First-principles data

Compound	Symmetry	Theory	Remark	Result
sodium selenide Na3Se4	P-6m2, #187	r2SCAN+rVV10	the magnetic order is undecided	largest atomic moment 0.20 μB; magnetisation 0.00 T; size of the spin polarisation at Fermi level 0.00 %; lead of parallel spins over the best other order -4 meV per magnetic atom
tungsten molybdenum oxide WMo2O6	Pbcn, #60	r2SCAN+U	-	largest atomic moment 1.71 μB; magnetisation 0.00 T
O3-TiNaO2	-	r²SCAN	the magnetic order is undecided	largest atomic moment 0.67 μB; magnetisation 0.00 T; size of the spin polarisation at Fermi level 0.00 %; lead of parallel spins over the best other order -2 meV per magnetic atom
cobalt beryllium boride Co2BeB2	Cmmm, #65	r²SCAN	-	largest atomic moment 0.81 μB; magnetisation 0.00 T; size of the spin polarisation at Fermi level 0.00 %; lead of parallel spins over the best other order -17 meV per magnetic atom
CoBeB	P-62m	r²SCAN	the magnetic order is undecided	largest atomic moment 0.22 μB; magnetisation 0.09 T; size of the spin polarisation at Fermi level 22 %; lead of parallel spins over the best other order 3 meV per magnetic atom
iron aluminum telluride Fe3AlTe2	P6_3/mmc, #194	r²SCAN	the magnetic order is undecided	largest atomic moment 2.84 μB; magnetisation 0.69 T; size of the spin polarisation at Fermi level 22 %; lead of parallel spins over the best other order 1 meV per magnetic atom
nickel cobalt oxide NiCoO3	R-3, #148	r2SCAN+U	-	largest atomic moment 1.33 μB; magnetisation 0.26 T; lead of parallel spins over the best other order 61 meV per magnetic atom
wolframite-type ferrous molybdate	-	r2SCAN+U	the magnetic order is undecided	largest atomic moment 3.91 μB; magnetisation 0.72 T; lead of parallel spins over the best other order -133 meV per magnetic atom
Cd2Re2O7	Fd-3m	r²SCAN	-	largest atomic moment 0.90 μB; magnetisation 0.00 T; size of the spin polarisation at Fermi level 0.00 %; lead of parallel spins over the best other order -4 meV per magnetic atom
LiZrSe2	P63/mmc	r²SCAN	-	largest atomic moment 0.44 μB; magnetisation 0.00 T; lead of parallel spins over the best other order -10 meV per magnetic atom
CrAlP2O2N4	P-1, #2	r²SCAN	-	largest atomic moment 2.37 μB; magnetisation 0.00 T; lead of parallel spins over the best other order -29 meV per magnetic atom
intermetallic Fe7Ni8Ga	I4/mmm, #139	r²SCAN	-	largest atomic moment 2.97 μB; magnetisation 1.62 T; size of the spin polarisation at Fermi level 49 %; lead of parallel spins over the best other order 76 meV per magnetic atom